Calculated properties

When CaIr2O6 (space group P-31m) is calculated with MVS, the total magnetic moment per atom is 0.44 μB per atom.

When N substituting for O (N_O) in RaBiO2I (space group C2/c) (1 in 12) is calculated with r2SCAN, the total spin magnetic moment of the cell is 1 μB and the maximum site-projected spin moment is 0.743 μB.